First-principles data

crystal & symmetry & method & result \\
\hline
BaLaAg2 & P4/mmm & DFT-r2SCAN & incompressibility 36 GPa \\
intermetallic ZrCu$_3$ & Pmmn, no. 59 & DFT-r2SCAN & ε$_2$^inter(0.5 eV) 52; ε$_2$^inter(0.75 eV) 36; ε$_2$^inter(1 eV) 27; ε$_2$^inter(1.25 eV) 22; ε$_2$^inter(1.5 eV) 17; ε$_2$^inter(2 eV) 17 \\
yttrium copper silicide (Y$_2$CuSi$_3$) & Imm2, no. 44 & DFT-r2SCAN & ε$_2$^inter(0.5 eV) 14; ε$_2$^inter(0.75 eV) 15; ε$_2$^inter(1 eV) 28; ε$_2$^inter(1.25 eV) 31; ε$_2$^inter(1.5 eV) 23; ε$_2$^inter(2 eV) 17 \\
magnesium cadmium sulfide (MgCdS$_2$) & I4$_1$/amd, no. 141 & DFT-r2SCAN & average volume per atom 19.1 Å3/atom \\
barium nickel platinum germanide (Ba$_2$NiPt$_4$Ge$_3$) & P-4m2, no. 115 & DFT-r2SCAN & calculated electronic band gap 0.00 eV \\
C$_{26}$H$_{34}$N$_8$NiO$_6$S$_2$ & P-1, no. 2 & r2SCAN+rVV10 & spacing between the uppermost valence band and the next one of like spin 0.44 eV; energy separation between the spin-up and spin-down valence-band maxima 0.34 eV \\
hafnium copper arsenide (Hf$_2$CuAs$_3$) & P-4m2, no. 115 & DFT-r2SCAN & zz component of the Hf electric-field-gradient tensor in its principal axis system 9.07 ×10²¹ V/m²; hafnium electric field gradient (EFG) asymmetry parameter 0.38; Hf quadrupolar coupling constant C$_Q$ (absolute value) 739 MHz; highest zero-field quadrupole resonance frequency of the Hf nuclei 156 MHz; zz component of the Cu electric-field-gradient tensor in its principal axis system 5.16 ×10²¹ V/m²; copper electric field gradient (EFG) asymmetry parameter 0.00 \\
Ba2GeSi & P21/m & DFT-r2SCAN & zz component of the Ge electric-field-gradient tensor in its principal axis system -9.87 ×10²¹ V/m²; germanium electric field gradient (EFG) asymmetry parameter 0.86; Ge quadrupolar coupling constant C$_Q$ (absolute value) 46.8 MHz; highest zero-field quadrupole resonance frequency of the Ge nuclei 7.31 MHz; zz component of the Si electric-field-gradient tensor in its principal axis system -4.08 ×10²¹ V/m²; silicon electric field gradient (EFG) asymmetry parameter 0.86 \\
intermetallic MgRu$_4$Sn$_3$ & I4/mmm, no. 139 & DFT-r2SCAN & wavelength of the dip in reflectivity 410 nm; reflectivity at the dip wavelength 37 % \\
HfTi2SnC & P4/mmm & DFT-r2SCAN & electronic density of states at the Fermi level N(E$_F$) 0.38 per eV per atom \\
strontium plutonium telluride (Sr$_3$PuTe$_4$) & P4/mmm, no. 123 & r2SCAN+rVV10 & total magnetic moment per atom 0.00 μ_B/atom \\
CrV2O5 & Cc & r2SCAN+U & total magnetic moment per atom 0.75 μ_B/atom \\
NaLiBaGeS$_4$ & I-4, no. 82 & DFT-r2SCAN & calculated min. direct gap 2.85 eV \\
AgBi3S5 & C2/m & DFT-r2SCAN & incompressibility 43 GPa \\
calcium silver fluoride (Ca$_2$Ag$_2$F$_7$) & C2/m, no. 12 & DFT-r2SCAN & mean net atomic charge of Ag from Bader analysis 1.03 e; mean net atomic charge of Ca from Bader analysis 1.69 e; mean net atomic charge of F from Bader analysis -0.78 e \\
CaCdSiO$_4$ & Pnma, no. 62 & r2SCAN shifted to the HSE06 gap & E$_{onset}$ (direct absorption, α = 1/μm) 5.41 eV; calculated excess of the optical onset over the energy gap 1.20 eV; E$_{onset}$ (direct absorption, α = 10/μm) 6.09 eV; direct contribution to the absorption coefficient at 589 nm 0.00 per μm; η$_{max}$ of an ideal 0.5 μm thick solar cell (direct transitions only) 0.0 % \\
strontium palladium oxide (Sr$_3$Pd$_2$O$_6$) & C2/c, no. 15 & DFT-r2SCAN & m$_e$* (11° from c*) 3.8 m₀; electron effective mass along a direction 11° from [100] 11 m₀ \\
V12Fe3Co & Pmmm & DFT-r2SCAN & total magnetic moment per atom 0.00 μ_B/atom \\
C$_8$H$_{20}$Br$_4$N$_2$Pb & P2$_1$/c, no. 14 & r2SCAN+rVV10 & bulk modulus divided by modulus of rigidity 2.48; longitudinal sound velocity v$_L$ 2.83 km s⁻¹; transverse acoustic velocity 1.45 km s⁻¹; average sound velocity 1.62 km s⁻¹; Debye temp. 213 K; κ$_{min}$ 0.62 W m⁻¹ K⁻¹ \\
cesium potassium titanium selenide (CsKTiSe$_3$) & C2/m, no. 12 & r2SCAN+rVV10 & K quadrupolar coupling constant C$_Q$ (absolute value) 1.54 MHz; highest zero-field quadrupole resonance frequency of the K nuclei 0.785 MHz; zz component of the Ti electric-field-gradient tensor in its principal axis system 4.62 ×10²¹ V/m²; titanium electric field gradient (EFG) asymmetry parameter 0.27; Ti quadrupolar coupling constant C$_Q$ (absolute value) 27.6 MHz; highest zero-field quadrupole resonance frequency of the Ti nuclei 5.87 MHz \\
Ba3CeMgS6 & R-3c & r2SCAN+rVV10 & Mg–S nearest-neighbor distance 2.60 angstrom; Ce–S nearest-neighbor distance 2.74 angstrom; Ba–S nearest-neighbor distance 3.15 angstrom \\
rubidium palladium oxide (Rb$_2$PdO$_2$) & Immm, no. 71 & r2SCAN shifted to the HSE06 gap & refractive index along the a axis at 589 nm 2.24; refractive index along the b axis at 589 nm 2.04; refractive index along the c axis at 589 nm 1.92 \\
sodium silver bromide (NaAg$_4$Br$_6$) & Amm2, no. 38 & r2SCAN+rVV10 & σ$_{abs}$/V for a small spherical nanoparticle in water at λ = 400–700 nm 0.88 μm²/μm³; σ$_{abs}$/V for a small spherical nanoparticle in water at λ = 700–1350 nm 19 μm²/μm³ \\
Eu2Rh5B4 & Fmmm & DFT-r2SCAN & ω$_p$ 2.52 eV; Fermi-surface rms average of v$_F$ 2.81 ×10⁵ m/s; product of electrical resistivity ρ and carrier mean free path λ 26.8 ×10⁻¹⁶ Ω m²; smallest principal plasma frequency 2.34 eV; max. plasma freq. 2.75 eV; product of resistivity and electron mean free path along the most favourable axis 24.7 ×10⁻¹⁶ Ω m² \\